{"formula": "Sm2Mg3Os", "sg": "P4/mmm", "xc": "PBEsol", "PBEsol bandgap without the f bands for the valence state in the Hubbard-I approximation [eV]": 0.0}
{"formula": "Yb2Ni7", "sg": "R-3m", "xc": "PBEsol", "PBEsol bandgap without the f bands for the valence state in the Hubbard-I approximation [eV]": 0.0}
{"formula": "Sm4N", "sg": "Pm-3m", "xc": "PBEsol", "PBEsol bandgap without the f bands for the valence state in the Hubbard-I approximation [eV]": 0.0}
{"formula": "SmZrF7", "sg": "P21", "xc": "PBEsol", "PBEsol bandgap without the f bands for the valence state in the Hubbard-I approximation [eV]": 6.3}
{"formula": "UHf2ZrN4", "sg": "R-3m", "xc": "PBEsol", "PBEsol bandgap without the f bands for the valence state in the Hubbard-I approximation [eV]": 0.0}
{"formula": "UNi4P2", "sg": "P42/mnm", "xc": "PBEsol", "PBEsol bandgap without the f bands for the valence state in the Hubbard-I approximation [eV]": 0.0}
{"formula": "EuBiO4", "sg": "P2/c", "xc": "PBEsol", "PBEsol bandgap without the f bands for the valence state in the Hubbard-I approximation [eV]": 0.6}